crystal, space group, system, functional, remark, result
NiTaSi, "Pnma, no. 62", "(100) surface plane, t_film = 12.3 Å", DFT-PBEsol, -, electronic DOS in a window of about ±0.2 eV centered on the Fermi energy 0.809 states/eV per atom
Ta2Al3, Fdd2, -, r²SCAN+SOC, -, electronic DOS in a window of about ±0.2 eV centered on the Fermi energy 0.551 states/eV per atom
In2AgSr, "R-3m, no. 166", "(11-20) surface plane, t_film = 9.3 Å", DFT-r2SCAN, -, electronic DOS in a window of about ±0.2 eV centered on the Fermi energy 0.488 states/eV per atom
CuAuPd3, "C2/c, no. 15", "(001) surface plane, t_film = 6.7 Å", DFT-r2SCAN, -, electronic DOS in a window of about ±0.2 eV centered on the Fermi energy 1.165 states/eV per atom
AlRhRuTi, "F-43m, no. 216", "(110) surface plane, t_film = 8.5 Å", DFT-HSE06, -, electronic DOS in a window of about ±0.2 eV centered on the Fermi energy 0.315 states/eV per atom
VTiGe, "I4/mmm, no. 139", "(001) surface plane, t_film = 6.9 Å", v2-sregTM, -, electronic DOS in a window of about ±0.2 eV centered on the Fermi energy 0.832 states/eV per atom
Y6RuGa2, P-62m, "(10-10) surface, 6.7 Å film", DFT-PBEsol, -, electronic DOS in a window of about ±0.2 eV centered on the Fermi energy 1.334 states/eV per atom
Ru2Mo4NbTi, "R-3m, no. 166", "(11-20) surface plane, t_film = 4.4 Å", DFT-PBEsol, -, electronic DOS in a window of about ±0.2 eV centered on the Fermi energy 1.122 states/eV per atom
Ni4CoFe5, "P4/mmm, no. 123", -, r²SCAN+rVV10, -, electronic DOS in a window of about ±0.2 eV centered on the Fermi energy 0.646 states/eV per atom; spin polarization near the Fermi level -59.84 %; maximum spin magnetic moment on a single atom 2.958 μ_B
Nb2O2F3, "C2/c, no. 15", "(001) surface plane, t_film = 5.4 Å", DFT-PBEsol, -, electronic DOS in a window of about ±0.2 eV centered on the Fermi energy 0.361 states/eV per atom
CuAu2, -, "(001)-oriented film, about 11 Å thick, with silver in place of the outermost gold", HISS, doubtful, electronic DOS in a window of about ±0.2 eV centered on the Fermi energy 0.254 states/eV per atom
NiMgSi, "Pnma, no. 62", "(010) surface plane, t_film = 9.9 Å", HSE12s, -, electronic DOS in a window of about ±0.2 eV centered on the Fermi energy 0.334 states/eV per atom
CoRu2, "P-3m1, no. 164", "(0001) surface plane, t_film = 12.6 Å", DFT-PBEsol, -, electronic DOS in a window of about ±0.2 eV centered on the Fermi energy 1.573 states/eV per atom; spin polarization near the Fermi level -6.04 %; maximum spin magnetic moment on a single atom 0.928 μ_B
Ga2InTe4, "I-42m, no. 121", "(101) surface plane, t_film = 16.3 Å", vdW-DF3-opt1, -, electronic DOS in a window of about ±0.2 eV centered on the Fermi energy 0.422 states/eV per atom
GaAg6Au5, "Immm, no. 71", "(001) surface plane, t_film = 17.9 Å", DFT (LDA), -, electronic DOS in a window of about ±0.2 eV centered on the Fermi energy 0.264 states/eV per atom
Ti5Te, "Cmmm, no. 65", "(100) surface plane, t_film = 4.0 Å", HSE03, -, electronic DOS in a window of about ±0.2 eV centered on the Fermi energy 0.981 states/eV per atom